Simulation summary

Formula  Space group  Theory  Remark  Mean spins by Hirshfeld partitioning (Co) [μB]
TaCoNiPt  Pmmm  r²SCAN  The state that began with all its spins parallel has lost its moments, and lies 11 meV per spin above this order in r2SCAN, which is far less than parallel spins do in the model. So its spins don't follow the model, and none of these values can be relied on  0.88